## Ni3Zn10O16 (#12), temperature: 450
r2SCAN+U results
lattice thermal conductivity along c at 450 K by the Boltzmann equation in r2SCAN+U: 1.39 W/(m K)